First-principles data

compound	symmetry	functional	result
CaLa2Sn2	P4/mbm	r2SCAN	elastic constant (C11) 90.9 GPa; elastic constant (C12) 30.5 GPa; elastic constant (C13) 32.2 GPa; elastic constant (C33) 89.7 GPa; elastic constant (C44) 44.8 GPa; elastic constant (C66) 40.8 GPa
Ca<sub>8</sub>Fe<sub>5</sub>Al<sub>3</sub>O<sub>20</sub>	P1, No. 1	r2SCAN+U	elastic constant (C24) -6.9 GPa; elastic constant (C25) -0.2 GPa; elastic constant (C26) 0.7 GPa; elastic constant (C34) 4.7 GPa; elastic constant (C35) 0.6 GPa; elastic constant (C36) 0.6 GPa
YHfAu<sub>6</sub>	Pmm2, No. 25	r2SCAN	elastic constant (C11) 219 GPa; elastic constant (C12) 101 GPa; elastic constant (C13) 102 GPa; elastic constant (C22) 161 GPa; elastic constant (C23) 119 GPa; elastic constant (C33) 226 GPa
C<sub>4</sub>H<sub>9</sub>NO	P2<sub>1</sub>/c, No. 14	r2SCAN+rVV10	elastic constant (C11) 17.9 GPa; elastic constant (C12) 9.9 GPa; elastic constant (C13) 10.6 GPa; elastic constant (C22) 21.5 GPa; elastic constant (C23) 7.3 GPa; elastic constant (C33) 28.8 GPa
mercuric tellurite	P-1, No. 2	r2SCAN	elastic constant (C44) 11.8 GPa; elastic constant (C55) 13.5 GPa; elastic constant (C66) 27.0 GPa; elastic constant (C14) 4.7 GPa; elastic constant (C15) 9.9 GPa; elastic constant (C16) -3.5 GPa
SrMg<sub>14</sub>FeO<sub>16</sub>	Pmmm, No. 47	r2SCAN+U	elastic constant (C44) 132 GPa; elastic constant (C55) 118 GPa; elastic constant (C66) 127 GPa
PdSe<sub>6</sub>Cl<sub>2</sub>	P2<sub>1</sub>/c, No. 14	r2SCAN+rVV10	elastic constant (C44) 13.7 GPa; elastic constant (C55) 12.1 GPa; elastic constant (C66) 1.4 GPa; elastic constant (C15) 0.9 GPa; elastic constant (C25) -4.1 GPa; elastic constant (C35) 4.8 GPa
NH<sub>4</sub>NaLi<sub>2</sub>(SO<sub>4</sub>)<sub>2</sub>	C2, No. 5	r2SCAN	elastic constant (C11) 57.3 GPa; elastic constant (C12) 20.5 GPa; elastic constant (C13) 22.8 GPa; elastic constant (C22) 70.8 GPa; elastic constant (C23) 23.9 GPa; elastic constant (C33) 55.2 GPa
C<sub>13</sub>H<sub>7</sub>Cl<sub>3</sub>O<sub>3</sub>	P-1, No. 2	r2SCAN+rVV10	elastic constant (C45) -1.5 GPa; elastic constant (C46) -1.5 GPa; elastic constant (C56) -0.9 GPa
Zr<sub>2</sub>AgAu	Pmma, No. 51	r2SCAN	elastic constant (C44) 76.0 GPa; elastic constant (C55) 74.7 GPa; elastic constant (C66) 35.6 GPa
K<sub>2</sub>CoO<sub>2</sub>	P2<sub>1</sub>/c, No. 14	r2SCAN+U	elastic constant (C44) 11.2 GPa; elastic constant (C55) 16.7 GPa; elastic constant (C66) 17.5 GPa; elastic constant (C15) 3.5 GPa; elastic constant (C25) 7.2 GPa; elastic constant (C35) 3.0 GPa
HfTi3CN3	Pm-3m	r2SCAN	elastic constant (C11) 595 GPa; elastic constant (C12) 126 GPa; elastic constant (C44) 179 GPa